Calculated properties

[r2SCAN meta-GGA] Ru-Rh-Al compound Ru3RhAl4 (Im-3m), Ni dopant on a Rh site (Ni(Rh)), site fraction 1/4: substitution energy E_sub = 0.76 eV